Computed values

Within GGA-PBEsol, a (110)-oriented film of CdTe (thickness: approx. 14 Å) is found to have a calculated min. direct gap of 1.222 eV.